Computed values

Task: estimate the r²SCAN+DMFT at 600 K, paramagnetic result for Ni3Ca6LiO12 (space group #155) (double counting: following, kelvin: 600).
Answer: paramagnet's largest lasting local moment along one axis by DMFT 2.72 μB and largest instantaneous local moment along one axis by DMFT 2.77 μB

Task: estimate the r²SCAN+DMFT at 600 K with U = 4.2 eV, paramagnetic result for TcSrO3 (space group #62) (u: 4.2, double counting: following, bands: r2scan, kelvin: 600).
Answer: paramagnet's largest lasting local moment along one axis by DMFT 2.47 μB and largest instantaneous local moment along one axis by DMFT 2.73 μB

Q: What does r²SCAN+DMFT at 600 K, paramagnetic give for Zn3Mn4Ba3As4Te4 (space group #119) (double counting: following, kelvin: 600)?
A: The paramagnet's largest lasting local moment along one axis by DMFT is 4.54 μB and the largest instantaneous local moment along one axis by DMFT is 4.59 μB.

Q: What does r²SCAN+DMFT at 600 K, paramagnetic give for VO (space group P63/mmc) (double counting: following, bands: r2scan, kelvin: 600)?
A: The paramagnet's largest lasting local moment along one axis by DMFT is 2.80 μB and the largest instantaneous local moment along one axis by DMFT is 2.89 μB.

Task: estimate the PBEsol+DMFT at 600 K with a fixed double counting, paramagnetic result for pyrite-type NiS2 (space group Pa-3) (double counting: fixed, kelvin: 600).
Answer: paramagnet's largest lasting local moment along one axis by DMFT 0.50 μB and largest instantaneous local moment along one axis by DMFT 1.14 μB

Task: estimate the r²SCAN+DMFT at 600 K, paramagnetic result for Cu2PbCaF8 (space group #124) (double counting: following, bands: r2scan, kelvin: 600).
Answer: paramagnet's largest lasting local moment along one axis by DMFT 0.94 μB and largest instantaneous local moment along one axis by DMFT 0.97 μB

Q: What does r²SCAN+DMFT at 600 K, paramagnetic give for VCrO3 (space group #148) (double counting: following, bands: r2scan, kelvin: 600)?
A: The paramagnet's largest lasting local moment along one axis by DMFT is 2.87 μB and the largest instantaneous local moment along one axis by DMFT is 3.01 μB.

Task: estimate the r²SCAN+DMFT at 600 K, paramagnetic result for ScCu2NaF8 (space group #97) (double counting: following, bands: r2scan, kelvin: 600).
Answer: paramagnet's largest lasting local moment along one axis by DMFT 0.94 μB and largest instantaneous local moment along one axis by DMFT 0.98 μB

Task: estimate the r²SCAN+DMFT at 600 K, paramagnetic result for SnCu3O5 (space group #33) (double counting: following, bands: r2scan, kelvin: 600).
Answer: paramagnet's largest lasting local moment along one axis by DMFT 0.90 μB and largest instantaneous local moment along one axis by DMFT 0.96 μB

Q: What does r²SCAN+DMFT at 600 K with no U on the anions, paramagnetic give for copper aluminate (CuAl2O4) (space group #141) (double counting: following, bands: r2scan, kelvin: 600)?
A: The paramagnet's largest lasting local moment along one axis by DMFT is 0.88 μB and the largest instantaneous local moment along one axis by DMFT is 0.94 μB.

Q: What does r²SCAN+DMFT at 600 K, paramagnetic give for V2ZrO5 (space group #15) (double counting: following, bands: r2scan, kelvin: 600)?
A: The paramagnet's largest lasting local moment along one axis by DMFT is 1.92 μB and the largest instantaneous local moment along one axis by DMFT is 2.13 μB.

Q: What does r²SCAN+DMFT at 600 K, paramagnetic give for HfCu2F8 (space group #97) (double counting: following, bands: r2scan, kelvin: 600)?
A: The paramagnet's largest lasting local moment along one axis by DMFT is 0.94 μB and the largest instantaneous local moment along one axis by DMFT is 0.98 μB.

Q: What does r²SCAN+DMFT at 600 K, paramagnetic give for VYLiO4 (space group #113) (double counting: following, kelvin: 600)?
A: The paramagnet's largest lasting local moment along one axis by DMFT is 0.97 μB and the largest instantaneous local moment along one axis by DMFT is 1.53 μB.

Q: What does PBEsol+DMFT at 600 K, paramagnetic give for Mg3Cu2O5 (space group #12) (double counting: following, bands: pbesol, kelvin: 600)?
A: The paramagnet's largest lasting local moment along one axis by DMFT is 0.88 μB and the largest instantaneous local moment along one axis by DMFT is 0.95 μB.

Task: estimate the PBEsol+DMFT at 600 K with a fixed double counting, paramagnetic result for V2NiO4 (space group #74) (double counting: fixed, bands: pbesol, kelvin: 600).
Answer: paramagnet's largest lasting local moment along one axis by DMFT 1.91 μB and largest instantaneous local moment along one axis by DMFT 2.18 μB

Q: What does r²SCAN+DMFT at 600 K, paramagnetic give for VTiO4 (space group #38) (double counting: following, bands: r2scan, kelvin: 600)?
A: The paramagnet's largest lasting local moment along one axis by DMFT is 0.98 μB and the largest instantaneous local moment along one axis by DMFT is 1.53 μB.

Task: estimate the PBEsol+DMFT at 600 K, paramagnetic result for copper metasilicate (CuSiO3) (space group #51) (double counting: following, bands: pbesol, kelvin: 600).
Answer: paramagnet's largest lasting local moment along one axis by DMFT 0.90 μB and largest instantaneous local moment along one axis by DMFT 0.94 μB

Q: What does r²SCAN+DMFT at 600 K, paramagnetic give for bixbyite titanium(III) oxide (double counting: following, bands: r2scan, kelvin: 600)?
A: The paramagnet's largest lasting local moment along one axis by DMFT is 0.94 μB and the largest instantaneous local moment along one axis by DMFT is 1.31 μB.

Task: estimate the r²SCAN+DMFT at 600 K, paramagnetic result for MoAl3O6 (space group #146) (double counting: following, bands: r2scan, kelvin: 600).
Answer: paramagnet's largest lasting local moment along one axis by DMFT 2.82 μB and largest instantaneous local moment along one axis by DMFT 2.97 μB

Task: estimate the r²SCAN+DMFT at 600 K, paramagnetic result for copper(II) arsenate (Cu3(AsO4)2) (space group #2) (double counting: following, bands: r2scan, kelvin: 600).
Answer: paramagnet's largest lasting local moment along one axis by DMFT 0.88 μB

Q: What does r²SCAN+DMFT at 600 K with a fixed double counting, paramagnetic give for Fe4V9B2 (space group #65) (double counting: fixed, bands: r2scan, kelvin: 600)?
A: The paramagnet's largest lasting local moment along one axis by DMFT is 0.93 μB and the largest instantaneous local moment along one axis by DMFT is 1.96 μB.

Q: What does r²SCAN+DMFT at 600 K with U = 6.2 eV, paramagnetic give for CsRb3CaCr3Br6Cl6 (space group R-3) (u: 6.2, double counting: following, kelvin: 600)?
A: The paramagnet's largest lasting local moment along one axis by DMFT is 3.90 μB and the largest instantaneous local moment along one axis by DMFT is 3.96 μB.

Q: What does r²SCAN+DMFT at 600 K with a fixed double counting, paramagnetic give for Pt4Ni3 (space group #139) (double counting: fixed, bands: r2scan, kelvin: 600)?
A: The paramagnet's largest lasting local moment along one axis by DMFT is 0.34 μB and the largest instantaneous local moment along one axis by DMFT is 1.05 μB.

Task: estimate the PBEsol+DMFT at 600 K with a fixed double counting, paramagnetic result for CrHo2O5 (space group #62) (double counting: fixed, kelvin: 600) (remark: 4f moments left out).
Answer: paramagnet's largest lasting local moment along one axis by DMFT 2.00 μB and largest instantaneous local moment along one axis by DMFT 2.34 μB